DFT results

| Formula | System | Theory | Remark | ε(0/-2) − E_VBM(β-Ga2O3) [eV] |
|---|---|---|---|---|
| interstitial O near the interface of amorphous Al2O3 on β-Ga2O3(-201) | 0.7 Å into the β-Ga2O3 from interface 1, bonded to 1 Al + 1 Ga + 1 O at charge +1, bonded to 3 Al at charge -2 | HISS | one site in one model; the defect moves or rebonds away from this site; its depth differs with its charge; the same calculation in HSE06 missed its lab check | 3.81 |